Calculated properties

According to r2SCAN, Na2ZnCl4 (Pnma) has a formation energy of -1.81 eV per atom. At the PBE level, LaCo2 (R-3m, No. 166) shows a volume of 16.3 Å³ per atom.